We ran r2SCAN with HSE06 band edges on the point defect Ag_Cu in Ag1 Al2 Cu1 Se4 in I4̄2m (in the growth limit that most favours this defect) and found that its formation energy (EF = Eg/2) is 0.17 eV.
When a neutral In vacancy in In in I4/mmm (In-rich) is calculated with r2SCAN, the E_f is 0.12 eV. When In (I4/mmm) is measured, the vacancy formation energy is 0.59 eV (monovacancy, trapping model analysis, positron annihilation).
When the point defect Sn_Sb in Cl1 In1 S4 Sb2 in C2/m (Wyckoff position 4i (0.45, 0, 0.22), at the chemical potential limit that most favours the defect) is calculated with r2SCAN+rVV10 with HSE06 band edges (remark: further charges may be stable), the formation energy in the +1 charge state with the Fermi level at the valence band maximum is -0.05 eV, the formation energy in the 0 charge state with the Fermi level at the valence band maximum is 0.69 eV and the formation energy in the -1 charge state with the Fermi level at the valence band maximum is 1.33 eV.
When the neutral point defect V_B in B2 C2 Ce1 in P4/mbm (B-rich growth conditions) is calculated with r2SCAN, the formation energy of the unrelaxed defect is 4.16 eV and the change in total magnetization is 0.0 μ_B.
When the point defect Ag_Bi in Ag1 Bi1 Cl2 S1 in Cmcm (in the growth limit that most favours this defect) is calculated with r2SCAN with HSE06 band edges (remark: further charges may be stable), the formation energy (EF = Eg/2) is 0.38 eV.
We ran HSE06 on the point defect Hᵢ in Ca4 Ni1 O6 in R3̄c and found that its (+/0) donor level above the valence band is 1.24 eV and its (+/0) donor level below the conduction band is 1.80 eV.
We ran r2SCAN with HSE06 band edges on the point defect La_Ca in Ba2 Ca1 O6 U1 in C2/m (in the growth limit that most favours this defect) (remark: further charges may be stable) and found that its formation energy (EF = Eg/2) is -0.65 eV.
When the (100) surface of Cs2PdH4 in P42/mnm (ending in H over Cs2PdH2, from the bulk band edges) is calculated with HSE06, the VBM depth below vacuum is 5.30 eV.